Calculated properties

Hf7ZrO16 (space group I-4m2, no. 119), mobile holes (h⁺); HSE06 + spin-orbit coupling; Seebeck coefficient at 300 K (doping 1e+18 per cm³) 750 μV/K; Seebeck coefficient at 300 K (doping 1e+19 per cm³) 552 μV/K; Seebeck coefficient at 300 K (doping 1e+20 per cm³) 358 μV/K; Seebeck coefficient at 300 K (doping 1e+21 per cm³) 184 μV/K
AuAl5Te8 (space group P-42m, no. 111), 300 K; r2SCAN+rVV10; cubic forces at classical thermal displacements percent of harmonic 19; four phonon percent of heat carrying phonons scattering 18; tunnelling percent of conductivity 10
Fe(SeO3)F (space group P21/c, no. 14), 300 K; r2SCAN+U; frequency below which heat is carried in 100 nm grains (50%) 68 cm-1; frequency below which heat is carried in 100 nm grains (90%) 232 cm-1
MgHfN2 (space group R-3m, no. 166), 300 K; r2SCAN; lattice thermal conductivity 18 W/(m K); isotopically pure lattice thermal conductivity 19 W/(m K); lattice thermal conductivity in 100 nm grains 11 W/(m K); lattice thermal diffusivity 6.5 mm²/s; isochoric heat capacity 2.81 MJ/(m³ K); heat capacity weighted anharmonic linewidth percent of frequency 1.9
Na2CdGe2S6 (space group Cc, no. 9); r2SCAN (remark: signs depend on the cell's orientation); Pockels coefficient (r13) -0.67 pm/V; Pockels coefficient (r31) -0.38 pm/V; Pockels coefficient (r23) 0.22 pm/V; Pockels coefficient (r42) 0.22 pm/V
CaSnF6 (space group R-3), electrons; r2SCAN + spin-orbit coupling; highest power factor over relaxation time (300 K) 3.5 ×10¹⁰ W/(m K² s); highest power factor over relaxation time (600 K) 9.5 ×10¹⁰ W/(m K² s); highest power factor over relaxation time (900 K) 16 ×10¹⁰ W/(m K² s)
LuWO4 (space group I41/a, no. 88); r2SCAN+U (remark: has imaginary modes; without LO-TO splitting); highest zone-center phonon 834 cm-1
Ba4Mn3O7(BO3) (space group Amm2), at 300 K; r2SCAN+U; cubic forces at classical thermal displacements percent of harmonic 15; four phonon percent of heat carrying phonons scattering 22; tunnelling percent of conductivity 30
HfSe3 (space group P21/m, no. 11); r2SCAN + spin-orbit coupling (remark: The undoped crystal's own electrons and holes change the coefficient by 10 μV/K or more up to 10¹⁹ per cm³ at 600 K and up to 10²⁰ at 900 K, and the second set's often at heavier doping and lower temperature too. Those values, of which some even have their sign reversed, hang on the gap, and on giving electrons and holes the same relaxation time. r2SCAN usually makes a gap too narrow. HSE06 gives these bands a gap of 0.79 eV); undoped carriers of each sign (300 K) 1.2e+16 per cm³; undoped carriers of each sign (600 K) 2.2e+18 per cm³; undoped carriers of each sign (900 K) 1.6e+19 per cm³
Fe3Al2Si3 (space group P-1), holes; r2SCAN + spin-orbit coupling (remark: The undoped crystal's own electrons and holes change the coefficient by 10 μV/K or more up to 10¹⁹ per cm³ at 600 K and up to 10²⁰ at 900 K, and the second set's often at heavier doping and lower temperature too. Those values hang on the gap, and on giving electrons and holes the same relaxation time. HSE06 gives these bands a gap of 1.00 eV); Seebeck coefficient at 300 K (doping 1e+18 per cm³) 533 μV/K; Seebeck coefficient at 300 K (doping 1e+19 per cm³) 338 μV/K; Seebeck coefficient at 300 K (doping 1e+20 per cm³) 159 μV/K; Seebeck coefficient at 300 K (doping 1e+21 per cm³) 45 μV/K
Ag3Sn (space group Imm2, no. 44); r2SCAN; superconducting gap 0.022 meV; London penetration depth 32 nm; coherence length 8000 nm; Sommerfeld coefficient with phonon enhancement 3.6 mJ/(K² mol of formula units); states of both spins at Fermi level 0.27 per eV per atom; plasma energy 7.2 eV
BaNbO3 (space group P63/mmc); HSE06 + spin-orbit coupling; undoped Seebeck coefficient (600 K) 188 μV/K; undoped Seebeck coefficient (900 K) 119 μV/K